Simulation summary

NiSnWO6 (space group P312, #149) by r2SCAN+U → net moment 0.00 μB per atom
ordered Cs0.5Li0.5Br (space group P4/nmm, #129) by r²SCAN → net moment 0.00 μB per atom
LiCo2FeS4 (space group I-4, #82) by r²SCAN → net moment 0.12 μB per atom
zinc silicon phosphide (ZnSiP2) (space group P-4m2, #115) by r2SCAN+rVV10 → net moment 0.00 μB per atom
Cd2ZrSnO6 (space group R3, #146) by r²SCAN → net moment 0.00 μB per atom
yttrium scandium aluminum garnet (Y3Sc2Al3O12) (space group Ia-3d, #230) by r²SCAN → net moment 0.00 μB per atom
chalcopyrite CuInS2 (space group I-42d) by r2SCAN+rVV10 → net moment 0.00 μB per atom
AgMnF4 (space group R-3, #148) by GGA-PBE → net moment 0.67 μB per atom
MgMn2O4 (space group Pm) by r2SCAN+U → net moment 0.00 μB per atom [experimental value: MgMn2O4 (phase not stated): saturation moment per atom = 0.029 μB (4.2 K, approximate)]
half-Heusler LiMgSb (space group F-43m) by GGA-PBE → net moment 0.00 μB per atom
TlMoF4 (space group Immm, #71) by r²SCAN → net moment 0.00 μB per atom
Ce3Tl (space group Pm-3m, #221) by GGA-PBE → net moment 0.87 μB per atom